Computed values

When cubic N₂O₄ [Im3̄] is calculated with HSE06, the calculated Eg is 4.4 eV. We ran HSE06+D3 on NbW₂Se₂S₃Cl [Pm] and found that its enthalpy of formation is -1.0 eV atom⁻¹. When Cu2Cd5 [Ibam] is calculated with r2SCAN, the mean atomic volume is 18 Å3/atom. We ran r2SCAN on GaAlO3 [R-3] and found that its ε_elec from r2SCAN is 3.50.